Calculated properties

Within r2SCAN+D3(BJ), a 2D sheet of S5 Se1 Te2 Zr4 (Pm, No. 6) (2 layers) (remark: doubtful) is found to have an electron affinity χ of 5.17 eV.

Neutral I_Bi in Bi2 I1 La1 O4 (P4/mmm, No. 123) (32-atom cell) was studied in DFT-HSE06, where its theoretical widest DOS gap near the Fermi level E_F equals 2.515 eV and its theoretical energy gap between occupied and unoccupied states equals 2.515 eV.

Ni2 Sr1 Zn3 (Cmcm, No. 63) was studied in SevenNet-l3i5 (machine-learned potential), where its atomic volume equals 17.4 Å³ per atom.

Ti_Cr (site 2 of 5) in Cr5 N4 Nb3 (P4mm, No. 99) (1 in 20) was studied in DFT-PBEsol (remark: doubtful), where its substitution energy equals -0.36 eV.

Within HSE12, KCl2F (P4/mmm) is found to have a theoretical energy band gap of 4.59 eV.

Within SCAN+rVV10, Zn_Ti in Si2 Ti1 (P3212, No. 153) (1 in 9) (remark: doubtful: the average over energy may be far from the value at the Fermi level itself, and can even change the other way) is found to have a density of electronic states g(E) within roughly 0.4 eV on either side of the Fermi level of 0.365 states/eV per atom.

Within DFT-HSE06, a (11-20) film of PdSe2 (about 8 Å thick, with Mo for the outermost Pd) is found to have a work function φ of 5.36 eV.

The (010) surface of Y3GaSe2 (Immm) (11.5 Å film) was studied in DFT-r2SCAN, where its work function φ equals 3.40 eV.

Within DFT-HSE06, VIr8 (I4/mmm) (remark: doubtful: it includes the strain energy of another functional's geometry) is found to have a formation energy per atom of -0.24 eV per atom.

In1 Pt1 Ti1 (P-62m, No. 189) was studied in MACE-MPA-0 (machine-learned potential), where its Hill shear modulus equals 40.68 GPa, its E_VRH equals 111.4 GPa, its elastic stiffness constant C11 equals 226.2 GPa, its elastic stiffness constant C12 equals 143.0 GPa, its elastic stiffness constant C13 equals 117.3 GPa and its elastic stiffness constant C33 equals 138.8 GPa.

Se3 Sn2 (P-3m1, No. 164) was studied in optB88-vdW, where its elastic stiffness constant C33 equals 50.04 GPa, its elastic stiffness constant C44 equals 7.86 GPa and its polycrystalline Poisson's ratio ν (Hill average) equals 0.341.

Neutral V_Ba in Ba2 Bi1 Lu1 O6 (Fm-3m, No. 225) (30-atom cell) was studied in GAM, where its total magnetic moment per cell equals 1.998 Bohr magnetons and its maximum spin magnetic moment on a single atom equals 0.133 Bohr magnetons.

Within DFT-HSE06, Ag2Te3 (Immm) (remark: doubtful: it includes the strain energy of another functional's geometry) is found to have a formation energy per atom of 0.00 eV per atom.

Within DFT-HSE06, Al2 In3 P5(010) surface (C2/m, No. 12) (3.7 Å film) (remark: doubtful: this k-mesh is coarse for a metal) is found to have an ionisation energy of 5.14 eV.

A neutral Ca vacancy in CaSb3 (C2/m) (32-atom cell) was studied in HISS, where its density of electronic states g(E) within roughly 0.4 eV on either side of the Fermi level equals 0.211 states/eV per atom.

Pb5 S1 Se3 Te1(010) surface (Cm, No. 8) (6.5 Å film) was studied in DFT-PBEsol, where its electron affinity χ equals 4.05 eV.